According to r2SCAN, tetragonal Lu2Zn4ThO4S5 in I-4m2 has a D_calc of 6.04 g/cm³, an energy relative to competing phases of 49 meV per atom and a cohesive energy per atom of 5.20 eV per atom.
At the r2SCAN+U+rVV10 level, orthorhombic Fe2Cr3O12 in Pbcn shows a D_calc of 3.15 g/cm³ and an energy relative to competing phases of 19 meV per atom.
According to r2SCAN, hexagonal Hf2GeB2 in P63/mmc has a D_calc of 11.15 g/cm³, an energy relative to competing phases of 65 meV per atom, a cohesive energy per atom of 6.65 eV per atom and a Fermi-level density of states of 0.19 per eV per atom.
According to r2SCAN, rhombohedral TaCo in R-3m has a D_calc of 14.25 g/cm³, an energy relative to competing phases of 67 meV per atom, a cohesive energy per atom of 6.48 eV per atom and a Fermi-level density of states of 0.81 per eV per atom.